Q: What does ωB97M-V/SMD//B3LYP-D4 give for the Si–O bond-breaking reaction of water with SiF3-OSiH3 (a cluster mimicking SiO2) promoted by H2PO4⁻(aq) (3 further explicit waters, etchant at 1 mol/L, associative path) (remark: this method missed its lab check; the change with temperature is unreliable; another of the molecules may react from a side branch more easily)?
A: The maximum Gibbs energy rise from the reactants or any minimum to a later transition state at 80 °C is 47.7 kJ mol⁻¹, the lg(k/s⁻¹) per bond from Eyring theory at 80 °C and c(etchant) = 1 mol/L is 5.8 and the maximum Gibbs energy rise from the reactants or any minimum to a later transition state at 160 °C is 58.1 kJ mol⁻¹.